1. hafnon (hafnium(IV) silicate), Y-F pair (YHf–FO), charge +1, spin 1/2, about Cs symmetry, nucleus: F with 1 Si at 1.66 Å, 1 Y at 2.30 Å and 1 Hf at 2.51 Å, part of the defect, 4.33 Å from the atom with the most spin: HSE06 (remark: in a test radical the isotropic part was over 25% off the all-electron value) smallest-magnitude principal value of the ¹⁹F hyperfine tensor 1.11 MHz, intermediate-magnitude principal value of the ¹⁹F hyperfine tensor -1.19 MHz, ¹⁹F hyperfine A-tensor eigenvalue with the largest absolute value -1.34 MHz, core-polarisation correction to a_iso(¹⁹F) 0.08 MHz